Simulation summary

Compound; Symmetry; Method; Remark; Result
ScAlO3; R32, No. 155; DFT-PBEsol; -; formation energy -3.32 eV per atom
BiSbSe2Te; R3m; PBEsol+D3(BJ); doubtful: the gap is so narrow that the bands may be inverted; harmonic mean of the directional hole effective masses 0.068 m0